First-principles data

Task: estimate the PBE0-D3(BJ)//ωB97X-D3(BJ) result for the gas-phase oxidative addition Rh(Me-amd)(CO)2 + H2 → RhH2(Me-amd)(CO)2 (Me-amd: N,N'-dimethylacetamidinate) (remark: the same calculation in ωB97M-V missed its lab check on activation energies).
Answer: enthalpy of the singlet transition state relative to the separated reactants at 298 K 74.6 kJ mol⁻¹

Q: What does PBE0-D3(BJ) give for the gas-phase reaction Al(CH3CH(CH2)CH3)2(N(CH3)2) → Al(CH3CH(CH2)CH2)(CH3CH(CH2)CH3) + HN(CH3)2 (remark: the same calculation in ωB97M-V missed its lab check on main-group barriers; the saddle lies below the separated products)?
A: The activation enthalpy at 298 K (one step) is 149.8 kJ mol⁻¹ and the Eyring activation entropy at 298 K and 1 bar (single step) is -18 J/(mol K).

Task: estimate the PW6B95-D3(BJ)//ωB97X-D3(BJ) result for MoBr4 + HI → MoBr3I + HBr (gas-phase protonolysis) (remark: the same calculation in ωB97M-V missed its lab check on activation energies).
Answer: enthalpy barrier at 298 K with respect to the free reactants on the triplet potential energy surface 47.3 kJ mol⁻¹

Task: estimate the ωB97M-V//ωB97X-D3(BJ) result for the gas-phase silylation SnCl4 + SiHCl3 → Sn(SiCl3)Cl3 + HCl (remark: not checked against measurements).
Answer: enthalpy of the singlet transition state relative to the separated reactants at 298 K 226.8 kJ mol⁻¹

Q: What does r²SCAN-D4//ωB97X-D3(BJ) give for the gas-phase ligand-exchange reaction WOCl4 + SiH2Cl2 → WH(O)Cl3 + SiHCl3 (remark: not checked against measurements)?
A: The enthalpy of the singlet transition state relative to the separated reactants at 298 K is 74.1 kJ mol⁻¹.

Q: What does r²SCAN-D4//ωB97X-D3(BJ) give for the gas-phase reaction MoO2Cl2 + C6H5OH → MoO2(OC6H5)Cl + HCl (second reactant: a molecular model of a phenolic hydroxyl; surface modeled: an oxidised carbon mask, or a resist) (remark: not checked against measurements)?
A: The enthalpy of the singlet transition state relative to the separated reactants at 298 K is 31.7 kJ mol⁻¹.

Q: What does CCSD(T)//ωB97X-D3(BJ) give for the gas-phase ligand-exchange reaction GaF3 + SiH2Cl2 → GaClF2 + SiH2ClF (remark: not checked against measurements; its basis overbinds saddles with such heavy atoms, so the barrier is probably too low)?
A: The enthalpy of the singlet transition state relative to the separated reactants at 298 K is -30.2 kJ mol⁻¹.

Q: What does ωB97M-V//PBE0-D3(BJ) give for the gas-phase reaction AlH3 + H2S → AlH2(SH) + H2 (remark: not checked against measurements; the barrier from the reactants' complex may be much higher)?
A: The single-step enthalpy barrier at 298 K from separated reactants is 3.4 kJ mol⁻¹, the GTS − ΣG(separated reactants) at 298 K and 1 bar, one step is 42 kJ mol⁻¹, the GTS − ΣG(separated reactants) at 500 K and 1 bar, one step is 68 kJ mol⁻¹ and the GTS − ΣG(separated reactants) at 700 K and 1 bar, one step is 94 kJ mol⁻¹.